Simulation summary

* Ga₄Al₄N₇P in Cm: r2SCAN+D3(BJ) calculated largest Eg near the Fermi energy 0.322 eV, calculated HOMO-LUMO gap 0.322 eV
* ullmannite-type IrSbSe, Bi_Sb, 1 in 8: DFT-HSE06 calculated largest Eg near the Fermi energy 1.686 eV, calculated HOMO-LUMO gap 1.686 eV
* Mg₂ZrO₄ in I4₁/amd, Ga_Mg, 1 in 8: r2SCAN+D3(BJ)-ATM calculated largest Eg near the Fermi energy 4.566 eV, calculated HOMO-LUMO gap 0.000 eV
* Zn7S5Se2 in Imm2, neutral S vacancy (site 3 of 3), 28-atom cell: DSH calculated largest Eg near the Fermi energy 3.018 eV, calculated HOMO-LUMO gap 3.018 eV
* CaTiO₃ in R3̄, neutral Oᵢ, 40-atom cell: optB86b-vdW+U calculated largest Eg near the Fermi energy 3.591 eV, calculated HOMO-LUMO gap 3.591 eV [experiment: undoped CaTiO3 (Pnma): band gap = 3.4 eV]
* KBa₂O₆I in R3̄: GW (G₀W₀@r2SCAN) calculated largest Eg near the Fermi energy 5.617 eV, calculated HOMO-LUMO gap 5.617 eV
* PbSn₂Se₂Te in P2₁, Au_Sn, 1 in 8: DFT-HSE06 calculated largest Eg near the Fermi energy 0.781 eV, calculated HOMO-LUMO gap 0.000 eV
* TlSe-type InGaTe₂, Ni_In, 1 in 8: HSEsol calculated largest Eg near the Fermi energy 0.272 eV, calculated HOMO-LUMO gap 0.272 eV, net spin magnetisation per cell 1 Bohr magnetons, largest on-site spin moment 1.023 Bohr magnetons
* In₄Ga₂Te₃Se₃ in Cm, Sb_Te (next to 2 Ga and 1 In), 1 in 9: r2SCAN+D3(BJ) calculated largest Eg near the Fermi energy 0.457 eV, calculated HOMO-LUMO gap 0.000 eV
* wurtz-stannite AgCd₂GaS₄, Ge_S (site 1 of 3), 1 in 16: DFT-r2SCAN calculated largest Eg near the Fermi energy 0.489 eV, calculated HOMO-LUMO gap 0.474 eV [experiment: undoped AgCd2GaS4 (orthorhombic, Pmn21): optical gap = 2.15 eV (300 K)]
* Ga₃AlP₂As₂ in Fmm2: DFT-HSE06 calculated largest Eg near the Fermi energy 1.905 eV, calculated HOMO-LUMO gap 1.905 eV
* Be₂Zn₃Se₅ in R3m, neutral v_Se (site 4 of 5), 40-atom cell: HISS calculated largest Eg near the Fermi energy 2.033 eV, calculated HOMO-LUMO gap 2.033 eV
* K2RuO2F4 in C2/m, Cl substituting for O, 1 in 8: DFT-HSE06 calculated largest Eg near the Fermi energy 2.891 eV, calculated HOMO-LUMO gap 2.891 eV, net spin magnetisation per cell 3 Bohr magnetons
* Ga6TeSe2S3 in P3m1: r2SCAN0 calculated largest Eg near the Fermi energy 1.877 eV, calculated HOMO-LUMO gap 1.877 eV
* Fr₂HCl in R3̄m, neutral v_Cl, 28-atom cell: DFT-r2SCAN calculated largest Eg near the Fermi energy 2.217 eV, calculated HOMO-LUMO gap 0.336 eV
* GeSi₅N₈ in I4̄, neutral Nᵢ, 28-atom cell: DFT-HSE06 calculated largest Eg near the Fermi energy 1.967 eV, calculated HOMO-LUMO gap 1.967 eV, net spin magnetisation per cell 1 Bohr magnetons, largest on-site spin moment 0.388 Bohr magnetons